DFT results

formula; method; remark; reaction energy (each species adsorbed separately) [eV]
C2H2* → 2 CH* on the Si-terminated HfSi(210) surface (b < c < a); rev-vdW-DF2; not checked against measurements; 0.03